| Compound | Symmetry | System | Functional | Remark | Result |
|---|---|---|---|---|---|
| PtNiSi | #216 | - | DFT (r2SCAN) | - | DOS near EF (about ±0.2 eV) 0.575 states/eV per atom; avg. Fermi velocity vF 7.060 10⁵ m/s |
| ordered Sn0.4Si0.6 | #8 | -2% (001) biaxial strain | DFT-PBEsol | doubtful | DOS near EF (about ±0.2 eV) 0.121 states/eV per atom |
| hexagonal MoP | - | - | rSCAN | - | DOS near EF (about ±0.2 eV) 0.381 states/eV per atom; avg. Fermi velocity vF 6.295 10⁵ m/s |
| 2H Cu3Al martensite | - | -1% (001) biaxial strain | rSCAN | - | DOS near EF (about ±0.2 eV) 0.302 states/eV per atom |
| ordered TiSi0.5Ge0.5 | #10 | +1.5% (001) biaxial strain | DFT-PBE | - | DOS near EF (about ±0.2 eV) 0.563 states/eV per atom; E_strain 4.550 meV atom⁻¹; average in-plane stress (σxx + σyy)/2 (tensile > 0) 3.011 GPa |
| NbSe2 | - | isolated sheet | DFT-PBE | - | DOS near EF (about ±0.2 eV) 0.875 states/eV per atom |
| Ba2TiTaO6 | P4/mmm | +1% biaxial strain in the (001) plane | PBEsol+U | - | DOS near EF (about ±0.2 eV) 0.211 states/eV per atom |
| NiSi | #59 | uniaxial strain ε = -4.5% along [001] | DFT (r2SCAN) | - | DOS near EF (about ±0.2 eV) 0.251 states/eV per atom; avg. Fermi velocity vF 6.151 10⁵ m/s; E_strain 31.54 meV atom⁻¹; σ_uniaxial (tensile > 0) -20.93 GPa |